amorphous 2:1:1 indium-gallium-zinc oxide, In atom (bonded to 6 O; 3.97 Å from the defect) at interstitial H (charge +1; as a hydroxyl; nearest metals In at 2.6 Å, Ga at 2.6 Å, In at 2.6 Å, Ga at 2.6 Å and In at 2.9 Å) | HSE06 on r2SCAN geometries (remark: such values missed their lab check, which had only other elements; a learned potential made the glass; includes a lasting rearrangement of the glass) | QCC C_Q for In-115: -219 MHz
amorphous-phase InGaZnO₄, In atom (with a share of the trapped electrons; neighbours O at 2.13, 2.15, 2.24, 2.31 and 2.52 Å; nearest metal In at 2.87 Å; 5.05 Å from the defect) at interstitial H (charge -1; as a hydroxyl; nearest metals Ga at 2.4 Å, Ga at 2.4 Å, Zn at 2.6 Å, Zn at 3.1 Å and Zn at 3.1 Å) | HSE06 on r2SCAN geometries (remark: such values missed their lab check, which had only other elements; a learned potential made the glass; metals trap two of the electrons, and in HSE06 such forms are almost never as stable as charge +1; includes a lasting rearrangement of the glass) | QCC C_Q for In-115: -272 MHz | EFG asymmetry parameter η: 0.27
a-InGaO (In:Ga = 1:1), In atom (with a share of the trapped electrons; neighbours O at 2.07, 2.17, 2.26 and 2.37 Å; nearest metal Ga at 2.65 Å; 1.45 Å from the defect) at an O vacancy (charge 0; the missing O was bonded to 1 In and 3 Ga; nearest metals In at 1.5 Å, Ga at 1.6 Å, Ga at 2.7 Å, Ga at 2.7 Å and Ga at 3.1 Å) | LAK on r2SCAN geometries (remark: such values missed their lab check, which had only other elements; a learned potential made the glass; includes a lasting rearrangement of the glass) | QCC C_Q for In-115: -422 MHz | EFG asymmetry parameter η: 0.70
amorphous 4:1:1 indium-gallium-zinc oxide, In atom (bonded to 6 O; 3.45 Å from the defect) at interstitial H (charge +1; as a hydroxyl; nearest metals In at 2.4 Å, In at 2.8 Å, In at 2.8 Å, In at 2.9 Å and Ga at 3.0 Å) | HSE06 on r2SCAN geometries (remark: such values missed their lab check, which had only other elements; a learned potential made the glass) | QCC C_Q for In-115: -151 MHz
amorphous 3:1:1 indium-gallium-zinc oxide, In atom (bonded to 6 O; 3.58 Å from the defect) at an O vacancy (charge +2; the missing O was bonded to 4 In; nearest metals In at 2.3 Å, In at 2.4 Å, In at 2.5 Å, In at 2.6 Å and In at 3.6 Å) | LAK on r2SCAN geometries (remark: such values missed their lab check, which had only other elements; a learned potential made the glass; the sign means little, as η is near 1) | QCC C_Q for In-115: -123 MHz
amorphous In-Zn oxide (In:Zn = 1:3), In atom (bonded to 5 O; 3.86 Å from the defect) at an O vacancy holding one H (charge -1; as H on metal; the missing O was bonded to 1 In and 3 Zn; nearest metals Zn at 1.5 Å, Zn at 1.8 Å, In at 2.0 Å, Zn at 2.5 Å and Zn at 3.1 Å) | LAK on r2SCAN geometries (remark: such values missed their lab check, which had only other elements; a learned potential made the glass; it may ionize in a larger cell; metals trap two of the electrons, and in HSE06 such forms are almost never as stable as charge +1) | QCC C_Q for In-115: 236 MHz
amorphous In-Zn oxide (In:Zn = 2:1), In atom (bonded to 5 O at 2.04 to 2.33 Å), defect-free, quenched sample 1 | LAK on r2SCAN geometries (remark: such values missed their lab check, which had only other elements; a learned potential made the glass) | QCC C_Q for In-115: -165 MHz
a-InZnO (In:Zn = 1:1), In atom (bonded to 5 O; to 6 O without the defect; 2.69 Å from the defect) at an O vacancy (charge 0; the missing O was bonded to 3 In; nearest metals In at 1.8 Å, In at 1.9 Å, In at 2.7 Å, Zn at 3.0 Å and Zn at 3.3 Å) | DFT-r2SCAN (remark: such values missed their lab check, which had only other elements; a learned potential made the glass) | QCC C_Q for In-115: 169 MHz | EFG asymmetry parameter η: 0.76
amorphous 1:3:2 indium-gallium-zinc oxide, In atom (bonded to 6 O at 2.13 to 2.24 Å), quenched sample no. 4, free of defects | HSE06 on r2SCAN geometries (remark: such values missed their lab check, which had only other elements; a learned potential made the glass; the sign means little, as η is near 1) | QCC C_Q for In-115: 152 MHz
amorphous-phase In₂O₃, In atom (bonded to 5 O; to 6 O without the defect; 1.93 Å from the defect) at an O vacancy (charge +2; the missing O was bonded to 4 In; nearest metals In at 1.9 Å, In at 2.3 Å, In at 2.6 Å, In at 2.8 Å and In at 3.0 Å) | DFT-r2SCAN (remark: such values missed their lab check, which had only other elements; a learned potential made the glass) | QCC C_Q for In-115: 302 MHz | EFG asymmetry parameter η: 0.50
amorphous 2:1:2 indium-gallium-zinc oxide, In atom (bonded to 6 O; 3.02 Å from the defect) at interstitial H (charge -1; as a hydroxyl; nearest metals Ga at 2.4 Å, Zn at 2.4 Å, Zn at 2.6 Å, Zn at 2.7 Å and Zn at 2.9 Å) | LAK on r2SCAN geometries (remark: such values missed their lab check, which had only other elements; a learned potential made the glass; metals trap two of the electrons, and in HSE06 such forms are almost never as stable as charge +1; includes a lasting rearrangement of the glass; the sign means little, as η is near 1) | QCC C_Q for In-115: 100 MHz
a-InGaO (In:Ga = 2:1), In atom (bonded to 6 O; 3.47 Å from the defect) at an O vacancy (charge +2; the missing O was bonded to 2 In and 1 Ga; nearest metals Ga at 1.8 Å, In at 2.5 Å, In at 2.6 Å, In at 2.9 Å and In at 3.4 Å) | LAK on r2SCAN geometries (remark: such values missed their lab check, which had only other elements; a learned potential made the glass; includes a lasting rearrangement of the glass) | QCC C_Q for In-115: 175 MHz
amorphous In-Ga-Zn oxide (In:Ga:Zn = 4:2:3), In atom (bonded to 5 O at 2.12 to 2.16 Å) (the higher in coupling of 2 such), defect-free, quenched sample 6 | LAK on r2SCAN geometries (remark: such values missed their lab check, which had only other elements; a learned potential made the glass) | QCC C_Q for In-115: 247 MHz
a-InGaO (In:Ga = 3:1), In atom (bonded to 5 O at 2.11 to 2.18 Å), quenched sample no. 2, free of defects | DFT-r2SCAN (remark: such values missed their lab check, which had only other elements; a learned potential made the glass; the sign means little, as η is near 1) | QCC C_Q for In-115: -185 MHz | EFG asymmetry parameter η: 0.96
amorphous 10:1:1 indium-gallium-zinc oxide, In atom (bonded to 6 O; 2.57 Å from the defect) at interstitial H (charge -1; as H on metal; nearest metals In at 1.9 Å, In at 2.2 Å, In at 2.6 Å, In at 3.2 Å and In at 3.3 Å) | LAK on r2SCAN geometries (remark: such values missed their lab check, which had only other elements; a learned potential made the glass; usually not the lowest form at this charge) | QCC C_Q for In-115: 122 MHz
amorphous In-Ga-Zn oxide (In:Ga:Zn = 5:1:6), In atom (bonded to 5 O; 3.70 Å from the defect) at interstitial H (charge +1; as a hydroxyl; nearest metals Zn at 2.5 Å, In at 2.5 Å, Ga at 2.6 Å, Zn at 2.7 Å and Zn at 3.0 Å) | LAK on r2SCAN geometries (remark: such values missed their lab check, which had only other elements; a learned potential made the glass; includes a lasting rearrangement of the glass) | QCC C_Q for In-115: -265 MHz